Simulation summary

[SevenNet-0+D3(BJ) (machine-learned potential)] YAsO3 (R3m): E_form = -2.4 eV/atom
[DFT (PBEsol)] Ta3C2P (#194): E_form = -0.8 eV/atom
[DFT (PBEsol)] ferroelectric NaNO2: E_form = -1.0 eV/atom; vs experiment: formation enthalpy -359 kJ/mol (rhombic, 298 K)
[r2SCAN+rVV10] CuZnAl4 (I41/amd): E_form = -0.1 eV/atom
[hybrid DFT (HSE06)] NiEuGe3 (#107): E_form = -0.5 eV/atom
[DFT (PBEsol)] ZnRa2SeO6 (#225): E_form = -1.7 eV/atom
[DFT (r2SCAN)] CdMg4SSe4 (#44): E_form = -1.3 eV/atom
[MS2] HgCuNaSiSSe3 (#1) (remark: doubtful: it includes the strain energy of another functional's geometry): E_form = -0.5 eV/atom
[N12] Be2Na2PAs (#187): E_form = -0.3 eV/atom
[r2SCAN+SOC] Ga6Ba (#123): E_form = -0.3 eV/atom
[optB86b-vdW] InGeS3 (C2/m) (remark: doubtful: it includes the strain energy of another functional's geometry): E_form = -0.5 eV/atom
[RPA@r2SCAN] YAuGe (P63mc) (remark: doubtful: it includes the strain energy of another functional's geometry): E_form = -0.9 eV/atom
[hybrid DFT (HSE06)] W3TaN4 (#35) (remark: doubtful: it includes the strain energy of another functional's geometry): E_form = -0.3 eV/atom
[hybrid DFT (HSE06)] W3MoO8 (#221): E_form = -1.7 eV/atom
[PET-OMAD-S (machine-learned potential)] HfAlScMgN4 (#10): E_form = -1.6 eV/atom
[DFT (LDA)] PdPtTi6 (#200): E_form = -0.5 eV/atom